First-principles data

According to HSE06, Ba on Hf's site next to S on O's site in monoclinic HfO2 [P21/c] (charge +1, spin 1/2, on the O site with 3 Hf at a mean 2.08 Å, about C1 symmetry, nucleus: O with 4 Hf at 2.12 to 2.29 Å and 1 O at 2.44 Å, 2.78 Å from the atom with the most spin) (remark: this charge is never the stable one) has a l = 1 component of the spin population in the atom's PAW sphere of 0.009 electrons.
According to HSE06, S on O's site next to interstitial F in alpha-quartz SiO2 [P3221] (charge 0, spin 1/2, about C1 symmetry, nucleus: O with 2 Si at 1.60 to 1.61 Å, 2.65 Å from the atom with the most spin) has a l = 1 component of the spin population in the atom's PAW sphere of 0.044 electrons.
According to HSE06, the Zn–vacancy complex (Zn_{Al}–Vac_{Al}) in corundum (aluminum(III) oxide) (charge -2, spin 1, about C1 symmetry, nucleus: O with 4 Al at 1.85 to 2.08 Å, 2.29 Å from the atom with the most spin) has a l = 1 component of the spin population in the atom's PAW sphere of 0.115 electrons.
According to HSE06, Ge on Zr's site next to Hf on Zr's site in monoclinic ZrO2 [P21/c] (charge +1, spin 1/2, about C1 symmetry, nucleus: O with 3 Zr at 2.15 to 2.27 Å and 1 Hf at 2.26 Å, 2.52 Å from the atom with the most spin) has a l = 1 component of the spin population in the atom's PAW sphere of 0.019 electrons.
At the HSE06 level, a Rh dopant on a Hf site in ordered Hf₀.₅Zr₀.₅O₂ [Pc, #7] (polar orthorhombic phase, Hf and Zr in alternate (001) planes, charge +1, spin 1, about C1 symmetry, nucleus: O with 1 Rh at 1.80 Å, 1 Hf at 2.48 Å and 1 Zr at 2.51 Å, 1.8 Å from the atom with the most spin) shows a l = 1 component of the spin population in the atom's PAW sphere of 0.511 electrons.